Relaxed structures from a DFT study of Al substituting for Si at the coincidence interface of Si-terminated CoSi2(111) with two sheets of graphene

They can include metastable forms and reference structures, such as a clean host or a free molecule. Learned potentials proposed many of the starting structures, and made any amorphous part.

A periodic cell (AlCo32Si63), relaxed in r2SCAN+rVV10:
96
Lattice="10.6141 0 0 0 10.6141 0 0 0 10.6141" pbc="T T T"
Si 1.324 1.323 1.324
Si 3.976 1.329 1.327
Al 6.63 1.325 1.325
Si 9.284 1.329 1.326
Si 1.323 3.985 1.327
Si 3.971 3.982 1.322
Si 6.63 3.984 1.327
Si 9.289 3.982 1.326
Si 1.323 6.631 1.323
Si 3.974 6.637 1.327
Si 6.63 6.63 1.324
Si 9.286 6.636 1.327
Si 1.323 9.288 1.327
Si 3.973 9.279 1.326
Si 6.63 9.29 1.327
Si 9.29 9.279 1.321
Co 0.001 2.655 2.654
Co 5.265 2.691 2.69
Co 2.644 5.312 2.654
Co 7.959 5.311 2.655
Co 0.002 7.955 2.654
Co 5.301 7.956 2.654
Co 2.647 10.611 2.655
Co 7.995 10.576 2.689
Si 1.323 1.329 3.983
Si 3.972 1.321 3.983
Si 6.629 1.329 3.981
Si 9.29 1.325 3.983
Si 1.322 3.979 3.979
Si 3.958 4.001 3.998
Si 6.632 3.982 3.982
Si 9.283 3.983 3.981
Si 1.322 6.636 3.984
Si 3.975 6.632 3.979
Si 6.63 6.637 3.983
Si 9.285 6.629 3.979
Si 1.325 9.283 3.979
Si 3.977 9.29 3.981
Si 6.629 9.279 3.983
Si 9.301 9.272 3.998
Co 2.645 2.655 5.311
Co 7.959 2.655 5.309
Co 5.301 5.312 5.31
Co 10.61 5.307 5.306
Co 2.649 7.959 5.306
Co 7.958 7.955 5.311
Co 0.002 10.612 5.311
Co 5.301 10.611 5.311
Si 1.324 1.323 6.631
Si 3.974 1.329 6.634
Si 6.631 1.323 6.631
Si 9.286 1.329 6.633
Si 1.323 3.986 6.634
Si 3.975 3.979 6.632
Si 6.63 3.985 6.634
Si 9.285 3.978 6.63
Si 1.323 6.63 6.631
Si 3.974 6.636 6.634
Si 6.631 6.63 6.63
Si 9.287 6.636 6.634
Si 1.323 9.286 6.634
Si 3.976 9.282 6.63
Si 6.63 9.287 6.634
Si 9.286 9.283 6.632
Co 0.001 2.655 7.954
Co 5.301 2.656 7.955
Co 2.649 5.307 7.959
Co 7.958 5.312 7.954
Co 5.302 7.954 7.954
Co 10.611 7.96 7.959
Co 2.645 10.611 7.954
Co 7.96 10.611 7.955
Si 1.323 1.329 9.285
Si 3.972 1.325 9.278
Si 6.631 1.33 9.286
Si 9.289 1.321 9.28
Si 1.324 3.979 9.283
Si 3.976 3.983 9.287
Si 6.628 3.982 9.279
Si 9.301 4.001 9.269
Si 1.324 6.636 9.284
Si 3.976 6.629 9.283
Si 6.63 6.636 9.286
Si 9.286 6.631 9.282
Si 1.323 9.282 9.283
Si 3.959 9.272 9.269
Si 6.633 9.278 9.279
Si 9.284 9.29 9.288
Co 2.646 2.656 10.61
Co 7.995 2.691 10.575
Co 0.002 5.311 10.611
Co 5.301 5.31 10.61
Co 2.646 7.955 10.611
Co 7.96 7.955 10.61
Co 0.002 10.611 10.61
Co 5.268 10.577 10.574

A periodic cell (AlC84Co36Si71), relaxed in r2SCAN+rVV10 with the first 69 atoms held:
192
Lattice="5.6295 9.7506 0 -11.259 0 0 0 0 20.6422" pbc="T T T"
C -9.938 0.454 15.361
C -2.432 0.453 15.366
C -4.844 0.918 15.366
C -1.091 0.918 15.361
C -7.257 1.382 15.364
C -3.504 1.382 15.369
C -9.669 1.847 15.358
C -5.916 1.847 15.364
C -8.33 2.31 15.364
C -0.823 2.311 15.358
C -3.235 2.775 15.366
C 0.517 2.775 15.361
C -5.648 3.239 15.358
C -1.894 3.239 15.364
C -8.061 3.704 15.366
C -4.308 3.704 15.361
C -6.72 4.168 15.361
C 0.786 4.169 15.366
C -1.627 4.632 15.364
C 2.126 4.632 15.369
C -4.04 5.097 15.358
C -0.287 5.098 15.364
C -6.452 5.561 15.358
C -2.7 5.56 15.364
C -5.112 6.025 15.361
C 2.394 6.025 15.366
C -0.019 6.489 15.358
C 3.735 6.489 15.364
C -2.432 6.954 15.366
C 1.321 6.954 15.361
C -4.844 7.419 15.366
C -1.091 7.419 15.361
C -3.504 7.883 15.369
C 4.002 7.883 15.364
C -5.916 8.348 15.364
C 1.59 8.347 15.358
C -0.823 8.812 15.358
C 2.929 8.811 15.364
C -3.236 9.276 15.366
C 0.517 9.275 15.361
C -1.895 9.74 15.364
C 5.611 9.74 15.358
Si -9.134 0.296 18.769
Si -5.378 0.299 18.769
Si -1.629 0.3 18.769
Si -3.504 3.547 18.769
Si 0.252 3.55 18.769
Si -7.258 3.551 18.769
Si -5.378 6.8 18.769
Si -1.629 6.801 18.769
Si 2.125 6.797 18.769
Co -9.133 2.464 19.424
Co -5.382 2.466 19.424
Co -1.626 2.467 19.424
Co -7.255 5.717 19.424
Co -3.503 5.714 19.424
Co 0.248 5.716 19.424
Co -5.382 8.966 19.424
Co -1.626 8.968 19.424
Co 2.126 8.964 19.424
Si -7.257 1.382 20.189
Si -3.504 1.382 20.186
Si 0.249 1.382 20.189
Si -5.38 4.632 20.189
Si -1.627 4.632 20.189
Si 2.126 4.632 20.186
Si -3.504 7.883 20.186
Si 0.249 7.883 20.189
Si 4.002 7.883 20.189
Si -9.134 2.463 1.067
Si -5.382 2.463 1.067
Si -1.628 2.464 1.068
Si -7.257 5.714 1.066
Si -3.504 5.713 1.067
Si 0.247 5.714 1.067
Si -5.381 8.964 1.067
Si -1.629 8.964 1.068
Si 2.124 8.963 1.067
Co -7.257 1.379 1.847
Co -3.505 1.38 1.84
Co 0.25 1.38 1.842
Co -5.382 4.631 1.842
Co -1.627 4.632 1.843
Co 2.127 4.631 1.839
Co -3.503 7.881 1.846
Co 0.247 7.881 1.847
Co 4.002 7.879 1.842
Si -9.135 0.297 2.582
Si -5.379 0.298 2.582
Si -1.628 0.298 2.572
Si -7.258 3.546 2.576
Si -3.503 3.547 2.572
Si 0.249 3.547 2.573
Si -5.379 6.798 2.577
Si -1.628 6.796 2.582
Si 2.123 6.797 2.576
Si -7.271 1.368 4.15
Si -3.516 1.369 4.149
Si -5.416 4.63 4.139
Si 2.132 4.63 4.136
Si 3.988 7.843 4.138
Si -3.518 7.868 4.149
Si 0.233 1.369 4.151
Si -1.642 4.615 4.151
Si 0.235 7.868 4.15
Co -1.642 0.228 4.865
Co -9.145 0.282 4.885
Co -5.397 0.283 4.885
Co -7.272 3.535 4.881
Co -3.566 3.562 4.866
Co 0.283 3.562 4.867
Co -5.395 6.784 4.882
Co -1.642 6.787 4.885
Co 2.112 6.784 4.881
Si -9.144 2.449 5.657
Si -5.397 2.449 5.657
Al -1.641 2.451 5.689
Si -7.27 5.701 5.658
Si -3.516 5.706 5.657
Si 0.235 5.706 5.657
Si -5.39 8.951 5.657
Si -1.641 8.952 5.657
Si 2.108 8.95 5.657
Si -9.147 0.282 7.187
Si -5.397 0.283 7.186
Si -1.643 0.283 7.191
Si -7.273 3.531 7.184
Si -3.518 3.532 7.191
Si 0.232 3.533 7.191
Si -5.394 6.784 7.184
Si -1.642 6.783 7.187
Si 2.11 6.784 7.184
Co -9.147 2.446 7.941
Co -5.398 2.447 7.94
Co -7.272 5.699 7.941
Co -3.518 5.701 7.941
Co 0.233 5.702 7.942
Co -5.393 8.948 7.941
Co -1.643 8.949 7.942
Co 2.106 8.948 7.94
Co -1.643 2.448 8.057
Si -7.272 1.365 8.598
Si -3.529 1.359 8.604
Si 0.243 1.359 8.606
Si -5.395 4.615 8.583
Si -1.643 4.626 8.613
Si 2.109 4.615 8.582
Si -3.519 7.866 8.589
Si 0.234 7.866 8.591
Si 3.986 7.867 8.589
C -6.203 0.44 11.992
C -2.45 0.441 11.995
C -8.617 0.905 11.992
C -4.863 0.904 11.994
C -7.275 1.369 11.987
C 0.231 1.369 12.001
C -9.688 1.833 11.998
C -2.182 1.834 11.999
C -4.595 2.298 11.996
C -0.842 2.298 12.002
C -7.007 2.763 11.991
C -3.255 2.762 11.997
C -5.667 3.226 11.997
C 1.84 3.226 11.995
C -8.079 3.691 11.992
C -0.573 3.69 11.996
C -2.987 4.155 11.996
C 0.767 4.154 11.995
C -5.399 4.619 11.998
C -1.646 4.619 11.991
C -7.811 5.084 11.994
C -4.058 5.083 11.999
C -6.472 5.548 11.996
C 1.034 5.548 11.995
C -1.377 6.013 11.994
C 2.375 6.012 11.992
C -3.79 6.476 11.996
C -0.038 6.476 11.998
C -6.203 6.94 11.991
C -2.45 6.941 11.994
C -4.863 7.405 11.993
C 2.643 7.405 11.991
C 0.231 7.869 11.998
C 3.984 7.869 11.987
C -2.182 8.334 11.995
C 1.571 8.334 11.997
C -4.595 8.798 11.995
C -0.842 8.798 11.997
C -3.255 9.262 11.994
C 4.252 9.263 11.992
C 1.84 9.726 11.996
C 5.592 9.726 11.998

A periodic cell (AlC84Co36Si71), relaxed in r2SCAN+rVV10 with the first 69 atoms held:
192
Lattice="5.6295 9.7506 0 -11.259 0 0 0 0 20.6422" pbc="T T T"
C -9.938 0.454 15.361
C -2.432 0.453 15.366
C -4.844 0.918 15.366
C -1.091 0.918 15.361
C -7.257 1.382 15.364
C -3.504 1.382 15.369
C -9.669 1.847 15.358
C -5.916 1.847 15.364
C -8.33 2.31 15.364
C -0.823 2.311 15.358
C -3.235 2.775 15.366
C 0.517 2.775 15.361
C -5.648 3.239 15.358
C -1.894 3.239 15.364
C -8.061 3.704 15.366
C -4.308 3.704 15.361
C -6.72 4.168 15.361
C 0.786 4.169 15.366
C -1.627 4.632 15.364
C 2.126 4.632 15.369
C -4.04 5.097 15.358
C -0.287 5.098 15.364
C -6.452 5.561 15.358
C -2.7 5.56 15.364
C -5.112 6.025 15.361
C 2.394 6.025 15.366
C -0.019 6.489 15.358
C 3.735 6.489 15.364
C -2.432 6.954 15.366
C 1.321 6.954 15.361
C -4.844 7.419 15.366
C -1.091 7.419 15.361
C -3.504 7.883 15.369
C 4.002 7.883 15.364
C -5.916 8.348 15.364
C 1.59 8.347 15.358
C -0.823 8.812 15.358
C 2.929 8.811 15.364
C -3.236 9.276 15.366
C 0.517 9.275 15.361
C -1.895 9.74 15.364
C 5.611 9.74 15.358
Si -9.134 0.296 18.769
Si -5.378 0.299 18.769
Si -1.629 0.3 18.769
Si -3.504 3.547 18.769
Si 0.252 3.55 18.769
Si -7.258 3.551 18.769
Si -5.378 6.8 18.769
Si -1.629 6.801 18.769
Si 2.125 6.797 18.769
Co -9.133 2.464 19.424
Co -5.382 2.466 19.424
Co -1.626 2.467 19.424
Co -7.255 5.717 19.424
Co -3.503 5.714 19.424
Co 0.248 5.716 19.424
Co -5.382 8.966 19.424
Co -1.626 8.968 19.424
Co 2.126 8.964 19.424
Si -7.257 1.382 20.189
Si -3.504 1.382 20.186
Si 0.249 1.382 20.189
Si -5.38 4.632 20.189
Si -1.627 4.632 20.189
Si 2.126 4.632 20.186
Si -3.504 7.883 20.186
Si 0.249 7.883 20.189
Si 4.002 7.883 20.189
Si -9.134 2.462 1.068
Si -5.383 2.462 1.066
Si -1.626 2.462 1.066
Si -7.258 5.715 1.067
Si -3.504 5.716 1.066
Si 0.249 5.714 1.067
Si -5.381 8.964 1.068
Si -1.629 8.964 1.068
Si 2.125 8.963 1.067
Co -7.257 1.381 1.847
Co -3.504 1.379 1.841
Co 0.249 1.38 1.847
Co -5.381 4.631 1.843
Co -1.626 4.631 1.843
Co 2.126 4.63 1.841
Co -3.504 7.881 1.845
Co 0.249 7.881 1.843
Co 4.002 7.881 1.843
Si -9.134 0.297 2.578
Si -5.38 0.296 2.577
Si -1.628 0.297 2.578
Si -7.257 3.548 2.577
Si -3.503 3.547 2.55
Si 0.25 3.548 2.577
Si -5.381 6.797 2.578
Si -1.627 6.797 2.578
Si 2.125 6.797 2.575
Si -7.27 1.369 4.149
Si -3.517 1.362 4.146
Si 0.235 1.368 4.149
Si -5.399 4.622 4.148
Si -1.636 4.622 4.146
Si 2.112 4.619 4.142
Si -3.517 7.867 4.148
Si 0.236 7.868 4.144
Si 3.989 7.868 4.144
Co -3.517 3.535 4.825
Co -9.147 0.284 4.882
Co -5.395 0.281 4.879
Co -1.64 0.281 4.88
Co -7.274 3.536 4.879
Co 0.239 3.536 4.88
Co -5.396 6.788 4.88
Co -1.639 6.787 4.88
Co 2.112 6.785 4.876
Si -9.146 2.453 5.653
Si -5.396 2.451 5.66
Si -1.637 2.45 5.66
Si -7.271 5.703 5.651
Si -3.517 5.706 5.661
Si 0.238 5.703 5.651
Si -5.394 8.952 5.654
Si -1.639 8.952 5.654
Si 2.112 8.951 5.651
Si -9.148 0.284 7.181
Si -5.395 0.282 7.18
Si -1.643 0.281 7.181
Si -7.273 3.535 7.18
Al -3.518 3.534 7.203
Si 0.236 3.536 7.18
Si -5.397 6.785 7.181
Si -1.64 6.784 7.181
Si 2.112 6.784 7.176
Co -9.148 2.453 7.939
Co -7.275 5.702 7.936
Co 0.238 5.702 7.936
Co -5.399 8.948 7.941
Co -1.639 8.948 7.94
Co 2.11 8.946 7.936
Co -5.442 2.423 7.967
Co -1.594 2.422 7.968
Co -3.519 5.755 7.969
Si -7.301 1.349 8.608
Si 0.264 1.349 8.602
Si -3.519 1.351 8.587
Si -5.409 4.623 8.59
Si -1.629 4.624 8.597
Si 2.11 4.618 8.58
Si -3.519 7.9 8.601
Si 0.236 7.865 8.582
Si 3.984 7.865 8.589
C -6.205 0.434 11.992
C -2.452 0.435 11.992
C -8.619 0.9 11.993
C -4.865 0.899 11.992
C -7.278 1.364 11.988
C 0.228 1.364 11.999
C -9.69 1.828 11.998
C -2.184 1.829 11.994
C -4.598 2.292 11.993
C -0.845 2.293 11.997
C -7.009 2.757 11.991
C -3.257 2.757 11.991
C -5.67 3.22 11.995
C 1.837 3.221 11.994
C -8.082 3.685 11.992
C -0.576 3.685 11.991
C -2.99 4.15 11.99
C 0.764 4.149 11.992
C -5.401 4.614 11.996
C -1.648 4.614 11.986
C -7.814 5.079 11.992
C -4.06 5.078 11.995
C -6.474 5.543 11.995
C 1.032 5.542 11.992
C -1.38 6.008 11.991
C 2.372 6.007 11.99
C -3.792 6.471 11.994
C -0.04 6.471 11.996
C -6.205 6.935 11.99
C -2.452 6.936 11.994
C -4.865 7.399 11.993
C 2.64 7.4 11.989
C 0.228 7.864 11.997
C 3.981 7.864 11.985
C -2.184 8.329 11.996
C 1.569 8.329 11.995
C -4.598 8.793 11.996
C -0.845 8.793 11.997
C -3.257 9.257 11.995
C 4.25 9.258 11.991
C 1.837 9.721 11.993
C 5.589 9.721 11.998

A periodic cell (AlC84Co36Si71), relaxed in r2SCAN+rVV10 with the first 69 atoms held:
192
Lattice="5.6295 9.7506 0 -11.259 0 0 0 0 20.6422" pbc="T T T"
C -9.938 0.454 15.361
C -2.432 0.453 15.366
C -4.844 0.918 15.366
C -1.091 0.918 15.361
C -7.257 1.382 15.364
C -3.504 1.382 15.369
C -9.669 1.847 15.358
C -5.916 1.847 15.364
C -8.33 2.31 15.364
C -0.823 2.311 15.358
C -3.235 2.775 15.366
C 0.517 2.775 15.361
C -5.648 3.239 15.358
C -1.894 3.239 15.364
C -8.061 3.704 15.366
C -4.308 3.704 15.361
C -6.72 4.168 15.361
C 0.786 4.169 15.366
C -1.627 4.632 15.364
C 2.126 4.632 15.369
C -4.04 5.097 15.358
C -0.287 5.098 15.364
C -6.452 5.561 15.358
C -2.7 5.56 15.364
C -5.112 6.025 15.361
C 2.394 6.025 15.366
C -0.019 6.489 15.358
C 3.735 6.489 15.364
C -2.432 6.954 15.366
C 1.321 6.954 15.361
C -4.844 7.419 15.366
C -1.091 7.419 15.361
C -3.504 7.883 15.369
C 4.002 7.883 15.364
C -5.916 8.348 15.364
C 1.59 8.347 15.358
C -0.823 8.812 15.358
C 2.929 8.811 15.364
C -3.236 9.276 15.366
C 0.517 9.275 15.361
C -1.895 9.74 15.364
C 5.611 9.74 15.358
Si -9.134 0.296 18.769
Si -5.378 0.299 18.769
Si -1.629 0.3 18.769
Si -3.504 3.547 18.769
Si 0.252 3.55 18.769
Si -7.258 3.551 18.769
Si -5.378 6.8 18.769
Si -1.629 6.801 18.769
Si 2.125 6.797 18.769
Co -9.133 2.464 19.424
Co -5.382 2.466 19.424
Co -1.626 2.467 19.424
Co -7.255 5.717 19.424
Co -3.503 5.714 19.424
Co 0.248 5.716 19.424
Co -5.382 8.966 19.424
Co -1.626 8.968 19.424
Co 2.126 8.964 19.424
Si -7.257 1.382 20.189
Si -3.504 1.382 20.186
Si 0.249 1.382 20.189
Si -5.38 4.632 20.189
Si -1.627 4.632 20.189
Si 2.126 4.632 20.186
Si -3.504 7.883 20.186
Si 0.249 7.883 20.189
Si 4.002 7.883 20.189
Si -9.134 2.463 1.067
Si -5.382 2.464 1.065
Si -1.628 2.464 1.067
Si -7.257 5.713 1.065
Si -3.505 5.713 1.065
Si 0.248 5.714 1.067
Si -5.382 8.963 1.067
Si -1.628 8.964 1.067
Si 2.124 8.963 1.067
Co -7.257 1.381 1.845
Co -3.504 1.38 1.843
Co 0.249 1.38 1.846
Co -5.38 4.631 1.844
Co -1.627 4.63 1.845
Co 2.125 4.63 1.843
Co -3.504 7.881 1.843
Co 0.249 7.881 1.846
Co 4.002 7.881 1.845
Si -9.134 0.297 2.575
Si -5.381 0.297 2.574
Si -1.628 0.297 2.575
Si -7.257 3.548 2.574
Si -3.505 3.547 2.574
Si 0.249 3.547 2.574
Si -5.38 6.797 2.574
Si -1.628 6.797 2.575
Si 2.126 6.797 2.575
Si -7.269 1.368 4.145
Si -3.518 1.368 4.144
Si 0.236 1.368 4.149
Si -5.393 4.618 4.143
Si -1.641 4.619 4.145
Si 2.113 4.62 4.144
Si -3.516 7.868 4.144
Si 0.236 7.868 4.144
Si 3.988 7.867 4.145
Co -9.145 0.284 4.878
Co -5.394 0.283 4.878
Co -1.642 0.283 4.878
Co -7.272 3.534 4.873
Co -3.516 3.534 4.874
Co 0.236 3.537 4.878
Co -5.393 6.786 4.874
Co -1.639 6.786 4.879
Co 2.111 6.786 4.879
Si -9.144 2.453 5.648
Si -5.393 2.458 5.642
Si -1.642 2.453 5.648
Si -7.264 5.699 5.642
Si -3.521 5.699 5.643
Si 0.237 5.701 5.649
Si -5.392 8.95 5.649
Si -1.64 8.953 5.649
Si 2.114 8.953 5.649
Si -9.146 0.282 7.179
Si -5.395 0.264 7.174
Si -1.643 0.281 7.179
Si -7.269 3.534 7.19
Si -3.521 3.535 7.19
Si 0.234 3.535 7.179
Si -5.394 6.779 7.19
Si -1.625 6.792 7.175
Si 2.096 6.793 7.174
Co -9.158 2.444 7.928
Co -5.396 2.407 7.911
Co -1.633 2.444 7.929
Co -7.308 5.72 7.912
Co -3.482 5.72 7.912
Co 0.235 5.699 7.937
Co -1.642 8.949 7.936
Co 2.111 8.949 7.936
Co -5.395 8.959 7.929
Si -7.278 1.371 8.584
Si -3.514 1.372 8.576
Si 0.234 1.365 8.579
Si -1.645 4.608 8.584
Si 2.114 4.608 8.575
Si -3.526 7.867 8.576
Si 0.234 7.866 8.594
Si 3.995 7.867 8.584
Al -5.395 4.615 8.745
C -6.261 0.41 11.998
C -2.509 0.411 12.001
C -8.675 0.875 11.998
C -4.921 0.874 11.999
C -7.334 1.339 11.993
C 0.172 1.339 12.005
C -9.746 1.804 12.003
C -2.24 1.804 12.002
C -4.653 2.267 11.998
C -0.901 2.268 12.005
C -7.066 2.732 11.995
C -3.313 2.732 11.997
C -5.726 3.194 11.994
C 1.781 3.196 12.001
C -8.139 3.661 11.997
C -0.632 3.66 11.999
C -3.045 4.125 11.994
C 0.708 4.125 12
C -5.458 4.59 11.987
C -1.704 4.59 11.993
C -7.871 5.055 11.998
C -4.115 5.055 11.993
C -6.532 5.52 11.995
C 0.975 5.518 12.002
C -1.436 5.983 11.998
C 2.316 5.983 11.999
C -3.848 6.448 11.997
C -0.096 6.447 12.005
C -6.262 6.912 11.995
C -2.508 6.912 12
C -4.921 7.376 11.997
C 2.584 7.376 11.998
C 0.172 7.84 12.006
C 3.925 7.84 11.994
C -2.24 8.305 12.002
C 1.513 8.304 12.004
C -4.654 8.769 12.001
C -0.901 8.769 12.005
C -3.313 9.233 12
C 4.193 9.234 11.999
C 1.781 9.697 12.002
C 5.533 9.697 12.004

A periodic cell (AlC84Co36Si71), relaxed in r2SCAN+rVV10 with the first 69 atoms held:
192
Lattice="5.6295 9.7506 0 -11.259 0 0 0 0 20.6422" pbc="T T T"
C -9.938 0.454 15.361
C -2.432 0.453 15.366
C -4.844 0.918 15.366
C -1.091 0.918 15.361
C -7.257 1.382 15.364
C -3.504 1.382 15.369
C -9.669 1.847 15.358
C -5.916 1.847 15.364
C -8.33 2.31 15.364
C -0.823 2.311 15.358
C -3.235 2.775 15.366
C 0.517 2.775 15.361
C -5.648 3.239 15.358
C -1.894 3.239 15.364
C -8.061 3.704 15.366
C -4.308 3.704 15.361
C -6.72 4.168 15.361
C 0.786 4.169 15.366
C -1.627 4.632 15.364
C 2.126 4.632 15.369
C -4.04 5.097 15.358
C -0.287 5.098 15.364
C -6.452 5.561 15.358
C -2.7 5.56 15.364
C -5.112 6.025 15.361
C 2.394 6.025 15.366
C -0.019 6.489 15.358
C 3.735 6.489 15.364
C -2.432 6.954 15.366
C 1.321 6.954 15.361
C -4.844 7.419 15.366
C -1.091 7.419 15.361
C -3.504 7.883 15.369
C 4.002 7.883 15.364
C -5.916 8.348 15.364
C 1.59 8.347 15.358
C -0.823 8.812 15.358
C 2.929 8.811 15.364
C -3.236 9.276 15.366
C 0.517 9.275 15.361
C -1.895 9.74 15.364
C 5.611 9.74 15.358
Si -9.134 0.296 18.769
Si -5.378 0.299 18.769
Si -1.629 0.3 18.769
Si -3.504 3.547 18.769
Si 0.252 3.55 18.769
Si -7.258 3.551 18.769
Si -5.378 6.8 18.769
Si -1.629 6.801 18.769
Si 2.125 6.797 18.769
Co -9.133 2.464 19.424
Co -5.382 2.466 19.424
Co -1.626 2.467 19.424
Co -7.255 5.717 19.424
Co -3.503 5.714 19.424
Co 0.248 5.716 19.424
Co -5.382 8.966 19.424
Co -1.626 8.968 19.424
Co 2.126 8.964 19.424
Si -7.257 1.382 20.189
Si -3.504 1.382 20.186
Si 0.249 1.382 20.189
Si -5.38 4.632 20.189
Si -1.627 4.632 20.189
Si 2.126 4.632 20.186
Si -3.504 7.883 20.186
Si 0.249 7.883 20.189
Si 4.002 7.883 20.189
Si -9.135 2.463 1.067
Si -5.381 2.464 1.067
Si -1.628 2.464 1.065
Si -7.257 5.714 1.067
Si -3.504 5.712 1.065
Si 0.248 5.713 1.066
Si -5.382 8.964 1.067
Si -1.628 8.963 1.067
Si 2.125 8.963 1.067
Co -7.257 1.38 1.847
Co -3.504 1.381 1.843
Co 0.249 1.38 1.846
Co -5.381 4.63 1.846
Co -1.627 4.631 1.845
Co 2.126 4.63 1.843
Co -3.504 7.881 1.844
Co 0.249 7.881 1.846
Co 4.002 7.881 1.846
Si -9.133 0.296 2.576
Si -5.381 0.297 2.576
Si -1.628 0.297 2.575
Si -7.258 3.547 2.575
Si -3.503 3.547 2.575
Si 0.248 3.547 2.575
Si -5.38 6.797 2.576
Si -1.628 6.797 2.575
Si 2.125 6.796 2.576
Si -7.27 1.368 4.149
Si -3.516 1.368 4.145
Si 0.235 1.367 4.146
Si -5.394 4.619 4.146
Si -1.641 4.618 4.144
Si 2.112 4.619 4.144
Si -3.518 7.867 4.145
Si 0.237 7.867 4.146
Si 3.989 7.868 4.144
Co -9.148 0.283 4.88
Co -5.392 0.284 4.88
Co -1.641 0.282 4.88
Co -7.271 3.536 4.88
Co -3.518 3.534 4.875
Co 0.237 3.534 4.875
Co -5.395 6.786 4.88
Co -1.64 6.786 4.875
Co 2.114 6.786 4.88
Si -1.64 2.458 5.643
Si -3.511 5.699 5.644
Si 0.232 5.699 5.645
Si -9.148 2.453 5.651
Si -5.391 2.454 5.65
Si -7.269 5.701 5.651
Si -1.639 8.949 5.651
Si -5.392 8.953 5.651
Si 2.112 8.953 5.651
Si -9.149 0.282 7.181
Si -5.394 0.282 7.181
Si -1.642 0.263 7.176
Si -7.272 3.534 7.181
Si -3.515 3.535 7.192
Si 0.23 3.535 7.192
Si -5.411 6.793 7.176
Si -1.642 6.778 7.193
Si 2.128 6.792 7.176
Co -9.14 2.444 7.931
Co -5.405 2.444 7.931
Co -1.643 2.406 7.912
Co -7.271 5.698 7.939
Co -3.556 5.72 7.913
Co 0.271 5.72 7.915
Co -5.394 8.95 7.939
Co 2.11 8.949 7.939
Co -1.642 8.959 7.931
Si -7.273 1.365 8.589
Si -3.525 1.371 8.579
Si 0.239 1.372 8.581
Si -5.392 4.608 8.581
Si 2.108 4.608 8.58
Si -3.511 7.867 8.58
Si 0.227 7.867 8.581
Si 3.987 7.866 8.604
Al -1.643 4.615 8.757
C -6.219 0.429 11.992
C -2.466 0.429 11.994
C -8.632 0.894 11.991
C -4.879 0.893 11.993
C -7.291 1.358 11.987
C 0.215 1.358 11.998
C -9.703 1.822 11.996
C -2.198 1.822 11.992
C -4.612 2.286 11.993
C -0.858 2.286 11.993
C -7.023 2.752 11.992
C -3.271 2.75 11.988
C -5.683 3.215 11.996
C 1.824 3.215 11.993
C -8.095 3.68 11.993
C -0.588 3.678 11.98
C -3.005 4.143 11.98
C 0.752 4.144 11.988
C -5.415 4.608 11.998
C -1.662 4.608 11.967
C -7.827 5.073 11.996
C -4.075 5.073 11.993
C -6.488 5.537 11.999
C 1.019 5.537 11.992
C -1.393 6.004 11.98
C 2.359 6.001 11.994
C -3.806 6.465 11.992
C -0.053 6.466 11.993
C -6.219 6.929 11.994
C -2.467 6.931 11.988
C -4.879 7.394 11.994
C 2.627 7.394 11.994
C 0.215 7.859 11.998
C 3.968 7.858 11.99
C -2.198 8.324 11.993
C 1.556 8.323 11.998
C -4.611 8.787 11.996
C -0.858 8.787 11.996
C -3.271 9.252 11.993
C 4.236 9.252 11.994
C 1.824 9.715 11.995
C 5.576 9.715 11.999
